First-principles data

At the PBE level, NaSr2LaTi4O12 (P-42m) (-1.6% biaxial strain in the (001) plane) shows a V/N of 12 A^3/atom.